Within DFT (PBEsol), Ca1 Ge2 Rh2 Sr1 [P4mm] is found to have a room-temperature resistivity of 36 μΩ-cm. Ca1 La1 Si2 [Amm2] was studied in DFT (PBEsol), where its room-temperature resistivity equals 50 μΩ-cm. Within DFT (PBEsol), Al3 Au1 Hf3 Si2 [P-62m] is found to have a room-temperature resistivity of 129 μΩ-cm. Within DFT (PBEsol), C4 Ti3 W1 [I4/mmm] is found to have a room-temperature resistivity of 21 μΩ-cm. Within DFT (PBEsol), Cu6 Mo1 Ti2 [P6/mmm] is found to have a room-temperature resistivity of 19 μΩ-cm. Within DFT (PBEsol), Y2TiNiCu2Al3 [Amm2] is found to have a room-temperature resistivity of 84 μΩ-cm. BaAuSiGe2 [I4mm] was studied in DFT (PBEsol), where its room-temperature resistivity equals 17 μΩ-cm. Ag1 Mg1 Sr1 [P4/nmm] was studied in DFT (r2SCAN), where its room-temperature resistivity equals 14 μΩ-cm. Al5 Ni4 Pt1 [P4/mmm] was studied in DFT (r2SCAN), where its room-temperature resistivity equals 11 μΩ-cm. ZrTi3C2 [Pm] was studied in DFT (PBEsol), where its room-temperature resistivity equals 30 μΩ-cm. Within DFT (r2SCAN), Cu1 Mg1 Zr2 [P4mm] is found to have a room-temperature resistivity of 25 μΩ-cm. Within DFT (PBEsol), Mg1 Pt2 Ta1 [P4/mmm] is found to have a room-temperature resistivity of 9 μΩ-cm. C2 Sb1 Sn1 Zr4 [P-6m2] was studied in DFT (r2SCAN), where its room-temperature resistivity equals 29 μΩ-cm. Within DFT (r2SCAN), Pt1 Ru2 Y3 [P4/mmm] is found to have a room-temperature resistivity of 7 μΩ-cm. Ni1 Sc1 [Pm-3m] was studied in DFT (PBEsol), where its room-temperature resistivity equals 8 μΩ-cm. B2 Nb4 Sb1 Sn1 [P-6m2] (lattice fixed to that of Nb4B2SnAs) was studied in DFT (r2SCAN), where its room-temperature resistivity equals 20 μΩ-cm. Within DFT (r2SCAN), Al1 C2 Ge1 Nb4 [P-6m2] is found to have a room-temperature resistivity of 20 μΩ-cm. Hf2CuAs4 [P-4m2] was studied in DFT (r2SCAN), where its room-temperature resistivity equals 15 μΩ-cm. Au3 Cd1 [Pm-3m] was studied in DFT (PBEsol), where its room-temperature resistivity equals 6 μΩ-cm. Y3PdAl3Ge2 [P-62m] was studied in DFT (r2SCAN), where its room-temperature resistivity equals 55 μΩ-cm. Hf2CS MAX phase was studied in DFT (PBEsol), where its room-temperature resistivity equals 12 μΩ-cm. Lu4 O1 [Pm-3m] was studied in DFT (r2SCAN), where its room-temperature resistivity equals 72 μΩ-cm. Within DFT (PBEsol), Cu1 Ge1 Ti1 [P-62m] (lattice fixed to that of TiPdGe) (remark: doubtful) is found to have a room-temperature resistivity of 143 μΩ-cm. Cd1 Mg1 Zr1 [P4/nmm] was studied in DFT (r2SCAN), where its room-temperature resistivity equals 29 μΩ-cm.